Simulation summary

crystal; symmetry; functional; result
Sr₃PtSn₃; C2/m, No. 12; r²SCAN; "mass per unit volume 6.37 g cm⁻³; decomposition energy ΔE_d (compound minus competing phases) 14 meV/atom; atomisation energy per atom 3.82 eV atom⁻¹; electronic DOS g(E_F) 0.33 per eV per atom"
DyAlCO; P63mc; r²SCAN; "mass per unit volume 6.76 g cm⁻³; decomposition energy ΔE_d (compound minus competing phases) 27 meV/atom"